First-principles data

Compound; Space group; System; Functional; Remark; Result
Zn2Sn2AsSb3; C2; Si_{Sn}, 1 in 8; GAM; -; theoretical HOMO-LUMO gap 0.019 eV
Pb2SeTe; C2/m; Al substituting for Pb (site 2 of 2), 1 in 18; LDA; -; theoretical HOMO-LUMO gap 0.000 eV
HgZn2SeTe2; P3m1; Au_{Zn} (site 2 of 4), 1 in 12; PBEsol; -; theoretical HOMO-LUMO gap 0.000 eV
lead diselenide; I4/mcm; N_{Se}, 1 in 16; vdW-DF2; -; theoretical HOMO-LUMO gap 0.000 eV
SnGe2As4; P-42m; Ga substituting for Ge, 1 in 8; PBEsol; -; theoretical HOMO-LUMO gap 0.000 eV
NaSrVF6; P312; neutral F_{i}, 27-atom cell; PBE0; -; "theoretical HOMO-LUMO gap 1.043 eV; net spin magnetization integrated over the cell 5 μB; maximum local spin moment 1.629 μB"
Y2H2BrI3; P3m1; neutral V_{Y} (site 1 of 2), 32-atom cell; DD-PBE0; -; theoretical HOMO-LUMO gap 0.000 eV
ordered Si0.5Ge0.375Sn0.125; Cmm2; B_{Si} (next to 1 Ge, 2 Si and 1 Sn), 1 in 16; PBEsol; -; theoretical HOMO-LUMO gap 0.000 eV
Sn3Ge2Si7; P3m1; -; LDA; -; theoretical HOMO-LUMO gap 0.000 eV
Sn2Ge3S2Se3; Cm; neutral Ge-on-Se antisite (site 3 of 3), 30-atom cell; LDA; -; theoretical HOMO-LUMO gap 0.000 eV
In3Ga3N5As; P3m1; C_{N} (site 2 of 5), 1 in 20; r²SCAN; -; theoretical HOMO-LUMO gap 0.000 eV
In6PAs2Sb3; Cm; neutral V_{In} (site 4 of 6), 24-atom cell; r²SCAN; -; theoretical HOMO-LUMO gap 0.000 eV
HfZr2S4Se2; P3m1; La substituting for Hf, 1 in 4; r2SCAN+D3(BJ)-ATM; -; theoretical HOMO-LUMO gap 0.000 eV
Cu2HgSnSSe3; Cm; -; PBEsol; -; theoretical HOMO-LUMO gap 0.020 eV
In3GaAs3Sb; P1; neutral In_{Sb}, 32-atom cell; HISS; -; theoretical HOMO-LUMO gap 0.149 eV
2H-WSe2; P63/mmc; Co substituting for W, 1 in 8; LDA; doubtful: the moment doesn't fit the electron count, so bands are partly filled on this k-mesh; theoretical HOMO-LUMO gap 0.000 eV